Calculated properties

Within HSE06, CaBiSe<sub>3</sub> (No. 12) is found to have a lowest Γ-point phonon frequency excluding acoustic modes (imaginary reported as negative) of -30.55 cm^-1.
Within PBEsol, Ba<sub>2</sub>ZrPbO<sub>6</sub> (No. 225) (+1% uniaxial strain along [111]) is found to have a lowest Γ-point phonon frequency excluding acoustic modes (imaginary reported as negative) of -104.0 cm^-1, a relative permittivity ε<sub>r</sub> (electronic contribution, averaged over directions) of 5.231, a zero-frequency electronic refractive index (directional average) of 2.287 and an optical anisotropy Δn (n<sub>e</sub> − n<sub>o</sub>) of 0.010.
Within WC, KNaCdTe<sub>2</sub> (No. 119) is found to have a lowest Γ-point phonon frequency excluding acoustic modes (imaginary reported as negative) of 50.69 cm^-1.
Within rev-vdW-DF2, alpha-PbO (P4/nmm) (+1.5% uniaxial strain along [001]) is found to have a lowest Γ-point phonon frequency excluding acoustic modes (imaginary reported as negative) of 81.24 cm^-1, a direction-averaged lattice contribution to the thermal conductivity at 300 K of 6.955 W m⁻¹ K⁻¹, a basal-plane (⊥ c) lattice thermal conductivity at T = 300 K of 9.804 W m⁻¹ K⁻¹, a κ<sub>L</sub> along the c axis at 300 K of 1.258 W m⁻¹ K⁻¹ and an orientation-averaged phonon thermal conductivity at 300 K for isotopically pure material of 6.963 W m⁻¹ K⁻¹. As measured, unstrained PbO (phase not stated) has a thermal conductivity of 2.77 W/(m K) (ceramic, 311 K, not fully dense, bulk density 7.98 g/cm3, high vacuum apparatus) and a thermal conductivity of 2.77 W/(m K) (ceramic, 311 K, bulk density 7.98 g/cm3, not fully dense).
Within SOGGA11, Li<sub>2</sub>RhO<sub>2</sub>F (No. 164) is found to have a lowest Γ-point phonon frequency excluding acoustic modes (imaginary reported as negative) of 126.0 cm^-1, a relative permittivity ε<sub>r</sub> (electronic contribution, averaged over directions) of 5.150, a zero-frequency electronic refractive index (directional average) of 2.269 and an optical anisotropy Δn (n<sub>e</sub> − n<sub>o</sub>) of -0.739.
IrAl<sub>2</sub> (No. 71) was studied in MACE-MPA-0 (machine-learned potential), where its lowest Γ-point phonon frequency excluding acoustic modes (imaginary reported as negative) equals 155.7 cm^-1.
SrCaLa4In2N2 (I4/mmm) (+3.6% uniaxial strain along [110], other dimensions held) was studied in r²SCAN, where its lowest Γ-point phonon frequency excluding acoustic modes (imaginary reported as negative) equals -121.5 cm^-1.
ordered MnFeHf<sub>0.5</sub>Zr<sub>0.5</sub>Si<sub>2</sub> (No. 21) (+3.6% shear strain between [010] and [001]) was studied in PBEsol, where its lowest Γ-point phonon frequency excluding acoustic modes (imaginary reported as negative) equals 99.36 cm^-1.
Within PBEsol, Ti2VSn (P4/mmm) is found to have a lowest Γ-point phonon frequency excluding acoustic modes (imaginary reported as negative) of 161.5 cm^-1, a phonon-induced electrical resistivity parallel to the basal plane at 300 K of 45.54 μΩ cm, an e-ph resistivity at 300 K (I ∥ c) of 53.17 μΩ cm, an EPC constant λ of 0.585 and an electron mean free path (EMFP) at 300 K of 2.917 nm.
Within PET-MAD-S 1.6 (machine-learned potential), LaScPt<sub>2</sub> (No. 38) (on the lattice of LaYPt2) is found to have a lowest Γ-point phonon frequency excluding acoustic modes (imaginary reported as negative) of 34.57 cm^-1.
Within r²SCAN, Ca<sub>2</sub>BaTe<sub>3</sub> (No. 164) is found to have a lowest Γ-point phonon frequency excluding acoustic modes (imaginary reported as negative) of 62.28 cm^-1, a direction-averaged lattice contribution to the thermal conductivity at 300 K of 3.712 W m⁻¹ K⁻¹, a basal-plane (⊥ c) lattice thermal conductivity at T = 300 K of 3.630 W m⁻¹ K⁻¹, a κ<sub>L</sub> along the c axis at 300 K of 3.875 W m⁻¹ K⁻¹ and an orientation-averaged phonon thermal conductivity at 300 K for isotopically pure material of 3.808 W m⁻¹ K⁻¹.
Within PBEsol, CdCu<sub>2</sub>SiSe<sub>4</sub> (No. 121) is found to have a lowest Γ-point phonon frequency excluding acoustic modes (imaginary reported as negative) of 43.56 cm^-1.
Rh2In2Sn (P-3m1) was studied in PBEsol, where its lowest Γ-point phonon frequency excluding acoustic modes (imaginary reported as negative) equals 109.9 cm^-1, its phonon-induced electrical resistivity parallel to the basal plane at 300 K equals 10.12 μΩ cm, its e-ph resistivity at 300 K (I ∥ c) equals 15.29 μΩ cm, its EPC constant λ equals 0.256 and its electron mean free path (EMFP) at 300 K equals 11.36 nm.
Within PBEsol, CuBiOTe (No. 129) (-1.5% uniaxial strain along [100]) is found to have a lowest Γ-point phonon frequency excluding acoustic modes (imaginary reported as negative) of 49.91 cm^-1.
Within r²SCAN, HfMoN (P4/nmm) is found to have a lowest Γ-point phonon frequency excluding acoustic modes (imaginary reported as negative) of 121.3 cm^-1.
Zn<sub>6</sub>S<sub>3</sub>Se<sub>2</sub>Te (No. 156) (+1.5% biaxial strain in the (0001) plane, other dimensions held) was studied in PBEsol, where its lowest Γ-point phonon frequency excluding acoustic modes (imaginary reported as negative) equals 31.76 cm^-1.
Within MACE-MPA-0 (machine-learned potential), B<sub>5</sub>P<sub>2</sub>As<sub>2</sub>Sb (No. 160) is found to have a lowest Γ-point phonon frequency excluding acoustic modes (imaginary reported as negative) of 66.57 cm^-1.
magnesium acetylide (No. 136) was studied in BEEF-vdW, where its lowest Γ-point phonon frequency excluding acoustic modes (imaginary reported as negative) equals -79.52 cm^-1.
Within r²SCAN+D3(BJ)-ATM, ordered Sc<sub>0.25</sub>Al<sub>0.75</sub>N (No. 160) is found to have a lowest Γ-point phonon frequency excluding acoustic modes (imaginary reported as negative) of 95.97 cm^-1, a relative permittivity ε<sub>r</sub> (electronic contribution, averaged over directions) of 4.911, a zero-frequency electronic refractive index (directional average) of 2.216 and an optical anisotropy Δn (n<sub>e</sub> − n<sub>o</sub>) of -0.055.
AuGaTe<sub>2</sub> (No. 1) (+0.5% biaxial strain in the (001) plane) was studied in PET-OMat-S+D3(BJ) (machine-learned potential), where its lowest Γ-point phonon frequency excluding acoustic modes (imaginary reported as negative) equals 26.51 cm^-1.
Within HSE06, Zr<sub>6</sub>PtSb<sub>2</sub> (No. 189) is found to have a lowest Γ-point phonon frequency excluding acoustic modes (imaginary reported as negative) of 100.0 cm^-1.
La<sub>2</sub>Ni<sub>3</sub>Ge (No. 166) was studied in PBEsol, where its lowest Γ-point phonon frequency excluding acoustic modes (imaginary reported as negative) equals 75.02 cm^-1.
Within PET-OMAD-S+D3(BJ) (machine-learned potential), InGaAlP3 (Imm2) is found to have a lowest Γ-point phonon frequency excluding acoustic modes (imaginary reported as negative) of 66.32 cm^-1, a direction-averaged lattice contribution to the thermal conductivity at 300 K of 29.74 W m⁻¹ K⁻¹ and an orientation-averaged phonon thermal conductivity at 300 K for isotopically pure material of 30.04 W m⁻¹ K⁻¹.
MnCu<sub>5</sub> (No. 65) was studied in HSE06, where its lowest Γ-point phonon frequency excluding acoustic modes (imaginary reported as negative) equals 135.7 cm^-1.
Within rVV10, BaSb<sub>2</sub>Te<sub>4</sub> (No. 166) is found to have a lowest Γ-point phonon frequency excluding acoustic modes (imaginary reported as negative) of 29.04 cm^-1.
BaIrGe<sub>2</sub> (No. 166) was studied in MACE-MPA-0 (machine-learned potential), where its lowest Γ-point phonon frequency excluding acoustic modes (imaginary reported as negative) equals 64.65 cm^-1.
Within HSE06, MgHg<sub>2</sub>S<sub>3</sub> (No. 156) is found to have a lowest Γ-point phonon frequency excluding acoustic modes (imaginary reported as negative) of 21.05 cm^-1.
Within PBEsol, lanthanum yttrium oxide (No. 164) (at 7.5 GPa) is found to have a lowest Γ-point phonon frequency excluding acoustic modes (imaginary reported as negative) of 84.95 cm^-1, a direction-averaged lattice contribution to the thermal conductivity at 300 K of 6.422 W m⁻¹ K⁻¹, a basal-plane (⊥ c) lattice thermal conductivity at T = 300 K of 6.256 W m⁻¹ K⁻¹, a κ<sub>L</sub> along the c axis at 300 K of 6.755 W m⁻¹ K⁻¹ and an orientation-averaged phonon thermal conductivity at 300 K for isotopically pure material of 6.424 W m⁻¹ K⁻¹.
AgCu<sub>5</sub> (No. 47) was studied in PBEsol, where its lowest Γ-point phonon frequency excluding acoustic modes (imaginary reported as negative) equals 81.92 cm^-1.
Within rVV10, HfTa<sub>2</sub>Pt<sub>2</sub>S<sub>10</sub> (No. 12) (+1.5% biaxial strain in the (100) plane, other dimensions held) is found to have a lowest Γ-point phonon frequency excluding acoustic modes (imaginary reported as negative) of 42.35 cm^-1.
Within PBEsol, MgSnN2 (Cm) (on the lattice of MgGeN2) is found to have a lowest Γ-point phonon frequency excluding acoustic modes (imaginary reported as negative) of 72.18 cm^-1.
Zr2NiPb (P21/m) (on the lattice of Zr2NiGe) was studied in r²SCAN, where its lowest Γ-point phonon frequency excluding acoustic modes (imaginary reported as negative) equals 64.65 cm^-1.